Simulation summary

With HSE06@PBE, we obtain for W2SSe2Te in P3m1 a calculated widest gap near the Fermi level of 1.001 eV and a calculated gap between filled and empty levels of 1.001 eV.
With revTPSS, we obtain for neutral H in an interstitial position in Ta2TiC3 in Immm, No. 71 (30-atom cell) a density of states within about 0.4 eV of the Fermi level of 0.285 states/eV per atom.
With PBE+D3, we obtain for ordered In2Te2.5S0.5 in Cm, No. 8 a calculated widest gap near the Fermi level of 0.564 eV and a calculated gap between filled and empty levels of 0.564 eV.
Calculations on Sc2AlGaN4 in Cm, No. 8 with r2SCAN meta-GGA (remark: doubtful: it includes the strain energy of another functional's geometry) yield an energy of mixing from ScAlN2 and ScGaN2 in the C2/m structure of 3.206 meV/atom.
With GFN1-xTB (tight binding), we obtain for Ti2CN in P4/mmm, No. 123 a volume of 10 Å³/atom.
With HSE06@PBE, we obtain for the (11-20) face of ordered In0.5Al0.5Sb in R3m, No. 160 (6.8 Å film) a calculated smallest direct gap of 0.881 eV.
Calculations on Ag substituting for Ni in Ni in Fm-3m (1 in 27) with RPBE yield a density of states within about 0.4 eV of the Fermi level of 1.513 states/eV per atom, a spin polarisation near the Fermi level of -70.34 %, a net spin moment of the cell of 16.6 μB and a largest spin moment on one atom of 0.669 μB.
Calculations on ThAg2 in P6/mmm, No. 191 with DFT-LDA yield a mean Fermi velocity of 4.174 10⁵ m/s.
With DFT-LDA, we obtain for the (001) face of rocksalt scandium mononitride in Fm-3m, No. 225 (15.8 Å film) a surface energy of 1.5 J/m2.
With DFT (PBEsol), we obtain for the (100) face of RuCoAl in I4mm, No. 107 (4.3 Å film) a work function of 4.3 eV.
With DFT (PBEsol), we obtain for the (001) face of palladium (9.8 Å film) a density of states within about 0.2 eV of the Fermi level of 2.207 states/eV per atom.
Calculations on an atomically thin sheet of NbWS4 in Cm, No. 8 (1 layer) with DFT-LDA yield a cleavage energy of 0.4 J/m2.
Calculations on a (110)-oriented film of MnZnS2 (about 7 Å thick ({100} on the underlying cubic axes), with Mg for the outermost Mn) with DFT (PBE) (remark: doubtful) yield a work function of 4.2 eV.
With DFT (PBE), we obtain for the (100) face of PdNiSi2 in Pmn21, No. 31 (8.5 Å film) (remark: doubtful: it includes the strain energy of another functional's geometry) a surface energy of 1.6 J/m2.
With DFT (PBEsol), we obtain for the (001) face of WMo2 in Fmmm, No. 69 (6.7 Å film) a mean distance to the nearest neighbour of 2.656 Å, a distance between the film's outermost nuclei of 4.287 Å and a shortest distance between two atoms of 2.656 Å.
With PBE+D3(BJ), we obtain for a sheet of BiInTe3 in C2/m (1 layer) a work function of 5.3 eV.
Calculations on TiWMoC2 in R3m, No. 160 with DFT (PBEsol) yield a density of states within about 0.4 eV of the Fermi level of 0.574 states/eV per atom.
With DFT (PBE), we obtain for a substitutional S impurity at the Sb site (site 2 of 4) in ordered In0.75Ga0.25Sb in Cm, No. 8 (6.25% S) a calculated gap between filled and empty levels of 0.000 eV.
With DFT (PBE), we obtain for a neutral Rb monovacancy in ordered Cs0.5Rb0.5I in R-3m, No. 166 (28-atom cell) (remark: doubtful) a net spin moment of the cell of 0.952 μB.
With DFT (PBE), we obtain for the (11-20) face of Sn2Si3C4Ge in P3m1, No. 156 (6.9 Å film) an ionization potential of 4.4 eV.
With DFT (PBE), we obtain for a substitutional Nb impurity at the Sn site in cubic barium tin oxide in Pm-3m, No. 221 (1 in 7) (remark: doubtful: it includes the strain energy of another functional's geometry) a substitution energy of -4.9 eV.
With r2SCAN+rVV10, we obtain for a neutral Ge vacancy (next to 3 Te and 1 Ti) in HfTiGe2Te8 in Cm (36-atom cell, from the pure elements) (remark: doubtful: it includes the strain energy of another functional's geometry) a formation energy of 1.6 eV.
With r2SCAN meta-GGA, we obtain for ordered Sn0.125Si0.375Ge0.5 in I-42m, No. 121 a formation energy of 0.0 eV/atom.
Calculations on the (11-20) face of RhCo in R-3m, No. 166 (7.9 Å film) with AM05 (remark: doubtful: it includes the strain energy of another functional's geometry) yield a surface energy of 2.8 J/m2.
With DFT (PBEsol), we obtain for Cd2Mg6Hg2S8TeSe in Pm an electron effective mass of 0.16 m_e.
Calculations on NaLiZn3Te4 in P-43m with rSCAN yield a formation energy of -0.6 eV/atom.
Calculations on a neutral P monovacancy (site 1 of 5) in ordered In0.8Al0.2P in Cm, No. 8 (30-atom cell, from the pure elements) with DFT-LDA (remark: doubtful: it includes the strain energy of another functional's geometry) yield a formation energy of 2.6 eV.
With DFT (PBEsol), we obtain for the (100) face of Ta5VC6 in C2/m, No. 12 (13.2 Å film) a work function of 3.7 eV.
Calculations on AgAu4In5 in Pm, No. 6 with r2SCAN meta-GGA yield a formation energy of -0.2 eV/atom.
Calculations on an atomically thin sheet of PtNiSe2 in R3m, No. 160 (2 layers) with PBE+D3(BJ) yield a density of states within about 0.2 eV of the Fermi level of 0.576 states/eV per atom.
Calculations on the (100) surface of NaLiC2 in Imm2 (8.1 Å film) with r2SCAN+D3(BJ) yield an electron affinity of 0.8 eV.
Calculations on TaWMo in Cmmm, No. 65 with r2SCAN meta-GGA yield a volume of 16 Å³/atom.